compound & symmetry & method & energy of formation [eV per atom] \\
\hline
NaSmS2 & R-3m & vdW-DF-cx & -1.90 \\